Q: What does rev-vdW-DF2 give for the reaction hfac* → CHC(CF3)O* + CF3CO* on Ir(100) (hfac: hexafluoroacetylacetonate) (remark: not checked against measurements)?
A: The reaction energy (each species adsorbed separately) is -0.63 eV.

Q: What does optB88-vdW//rev-vdW-DF2 give for the reaction HCHO* → HCO* + H* on Ru(0001) precovered with 5.9 CH3 per nm² (1.02 nm² cell) (remark: not checked against measurements; an adsorbed state may be short-lived)?
A: The reaction energy (each species adsorbed separately) is -0.57 eV.

Task: estimate the RPBE//rev-vdW-DF2 result for the reaction Ni(CH2CHCH2)* → Ni(CH2CHCH)* + H* on Al-terminated Ni2Al3(10-11) (remark: this method puts whole depositions too far uphill).
Answer: reaction energy (each species adsorbed separately) 0.15 eV

Task: estimate the rev-vdW-DF2 result for Al(CH3)2Cp(ads) → Al(CH3)Cp(ads) + CH3(ads) on RuAl(110) with mixed Al/Ru termination (remark: this method puts whole depositions too far uphill; an adsorbate's ring lies on the surface, and has nearly left its metal).
Answer: reaction energy (each species adsorbed separately) -0.07 eV

Q: What does RPBE//rev-vdW-DF2 give for the reaction RhCl(PF3)2* + Si* → Rh(PF3)2* + SiCl* on the Rh(100) surface (remark: this method puts whole depositions too far uphill; a bond is so stretched that an adsorbate may be little more than its pieces; a ligand is bound by another atom than usual)?
A: The reaction energy (each species adsorbed separately) is -0.16 eV.

Task: estimate the rev-vdW-DF2 result for dmap dissociation from adsorbed AlH(dmap) on Al-terminated NiAl(100) (dmap: 1-dimethylamino-2-propoxide) (remark: this method puts whole depositions too far uphill).
Answer: reaction energy (each species adsorbed separately) -0.09 eV

Q: What does r2SCAN+rVV10//rev-vdW-DF2 give for the decomposition of adsorbed Zn(acac) to adsorbed Zn and adsorbed acac on the (111) surface of platinum (acac: acetylacetonate) (remark: this method puts whole depositions too far uphill)?
A: The reaction energy (each species adsorbed separately) is 0.86 eV.

Q: What does r2SCAN+rVV10//rev-vdW-DF2 give for the reaction CH2CCH* → CH2* + CHC* on Hf/N-terminated HfN(100) (remark: not checked against measurements)?
A: The reaction energy (each species adsorbed separately) is 0.56 eV.

Q: What does RPBE//r2SCAN+rVV10 give for the etch step (*Si)2SiI2 → the surface without it + SiI2(g) (SiI2 leaving; once the site has reacted with 1 HI) on Si(111), with one H on each top Si atom (1.15 nm² cell) (remark: r2SCAN+rVV10 missed its lab check on desorption)?
A: The reaction energy (to the separated products) is 1.35 eV.

Q: What does RPBE//rev-vdW-DF2 give for the elementary step *SiHBr → *SiBr + *H on tetragonal-phase MoSi2(110) with mixed Mo/Si termination (remark: not checked against measurements)?
A: The reaction energy (each species adsorbed separately) is 0.21 eV.

Q: What does rev-vdW-DF2 give for the surface step AlI3* + CuI* → AlI4* + Cu* on the Al/Cu-terminated (101) surface of θ-CuAl2 (remark: this method puts whole depositions too far uphill)?
A: The reaction energy (each species adsorbed separately) is 0.80 eV.

Q: What does HSE06-D3(BJ)//r2SCAN+rVV10 with a ωB97M-V cluster correction give for the reaction Ge2H5* + H* → GeH2* + GeH4(g) (elimination from an adsorbed fragment; the group's GeH3 leaves with the other site's H, and its Ge atom bonds to that site) at the two atoms of one dimer (Ge-Ge2H5 and Ge-H) on otherwise passivated Si(001)-(2×1):H surface (2.36 nm² cell) (remark: not checked against measurements; other bonds change too)?
A: The reaction energy (to the separated products) is 1.64 eV, the reaction energy (to the adsorbed products, before desorption) is 1.34 eV and the desorption energy of the gaseous product is 0.30 eV.